First-principles data

When tetragonal TiIrNi₂Ge₂ [P4mm] is calculated with r²SCAN+rVV10, the volume per atom is 13.4 Å³ per atom. We ran MACE-MPA-0 (machine-learned potential) on rhombohedral FeIr₂Pd [R3m] (remark: without LO-TO splitting) and found that its ω_max(Γ) is 264 cm⁻¹. We ran r²SCAN on a (110)-cut slab of Zr₄FeAg (about 9 Å thick, with Ti for the outermost Zr) and found that its calculated energy band gap is 0.00 eV. When neutral aluminum on the molybdenum site in trigonal Mo₂Zn₉Al₃ [P-3m1] (42-atom cell, from the pure elements) is calculated with SOGGA (remark: doubtful: it includes the strain energy of another functional's geometry), the formation enthalpy is 1.99 eV. We ran HSE06 on lutetium incorporated on the niobium sublattice in β-Nb₂C [P-31m] (1 in 18) and found that its energy of substitution is 1.54 eV. We ran HSE06 on a neutral gold vacancy defect (next to 6 Au, 4 Fr and 4 Rb) in tetragonal FrRb₂Au₃ [P4/mmm] (24-atom cell) and found that its calculated largest energy gap near the Fermi level is 0.898 eV and its calculated energy of the lowest unoccupied state relative to the highest occupied state is 0.000 eV. We ran PBEsol on a neutral oxygen vacancy defect (site 2 of 4) in monoclinic HfVSi₂O₇ [C2] (33-atom cell) and found that its total spin magnetic moment of the cell is 9 Bohr magnetons and its highest spin moment of any atom is 2.286 Bohr magnetons. When cadmium incorporated on the calcium sublattice in orthorhombic CaSc₂O₄ [Cmcm] (1 in 6) is calculated with r²SCAN, the energy of substitution is 4.31 eV. When a (100)-oriented surface of orthorhombic Au₂Ag₃ [Fdd2] (9.7 Å film) is calculated with r²SCAN, the mean nearest-neighbour distance is 2.799 Å, the slab thickness between the outermost nuclei is 7.331 Å and the minimum nearest-neighbour distance is 2.788 Å. We ran HSE06 on phosphorus incorporated on the nitrogen sublattice (4-fold site) in orthorhombic Ca₂VN₃ [Cmc2₁] (1 in 18) and found that its unit-cell edge length a is 10.74 Å, its b-axis length is 6.374 Å, its c-axis length is 5.412 Å, its average distance from the impurity site to the 2 nearest atoms is 2.315 Å and its per-atom volume change ΔV/V_0 is 2.966 %. We ran PBEsol on triclinic Sr₃Mg₃Sn₂O [P1] and found that its volume per atom is 25.6 Å³ per atom. We ran HSE06 on a neutral tantalum vacancy defect in monoclinic TiTa₂VSi₈ [C2] (36-atom cell, from the pure elements) (remark: doubtful: it includes the strain energy of another functional's geometry) and found that its formation enthalpy is 1.18 eV.